Simulation summary

r²SCAN gives TlFe₂Cl₆ (P-31m) a theoretical bandgap energy of 0.00 eV.

HSE06+D3 predicts that orthorhombic GeS2 (Fdd2) has a theoretical bandgap energy of 3.56 eV. As measured, GeS2 (amorphous) has an optical gap of 3.07 eV (298 K, Tauc gap).

r²SCAN gives Ac₆IrO₁₂ (R-3) a theoretical bandgap energy of 1.07 eV.

HSE gives CuIn₂AsTe₂ (I-4m2) a theoretical bandgap energy of 0.60 eV.

DD-RSH-CAM with spin-orbit coupling predicts that Hg2SiSe4 (I-42m) has a theoretical bandgap energy of 1.89 eV.

HSE gives HP-bismuth oxide a theoretical bandgap energy of 2.63 eV. In experiments on Bi2O3 (phase not stated), the band gap is 2.8 eV (n-type).

r²SCAN gives scandium nickel borocarbide (ScNi₂B₂C) (I4/mmm) a theoretical bandgap energy of 0.00 eV. In experiments on it, the band gap is 0 eV (a metal, no gap).

HSE gives YScSe3 (Cmcm) a theoretical bandgap energy of 0.86 eV.

HSE gives LaN2 (C2/c) a theoretical bandgap energy of 0.00 eV.

r²SCAN predicts that AlGeO₂ (R-3m) has a theoretical bandgap energy of 0.00 eV.

HSE gives RbSrTaS₄ (Pnma) a theoretical bandgap energy of 3.22 eV.

r²SCAN gives ZrCrAs2 (P-3m1) a theoretical bandgap energy of 0.00 eV.

r2SCANh gives Tl₂SnO₃ (Pnma) a theoretical bandgap energy of 1.96 eV.

r²SCAN gives AgIn₃As₂Se₂ (P-4m2) a theoretical bandgap energy of 0.00 eV.

HSE gives LaY₃O₆ (Ia-3) a theoretical bandgap energy of 5.51 eV.

r2SCAN+U+rVV10 gives O1-CoO2 (P-3m1) a theoretical bandgap energy of 1.29 eV.